First-principles data

InAlBP3 (Cm, No. 8) by GGA-PBEsol → electron effective mass 0.34 mₑ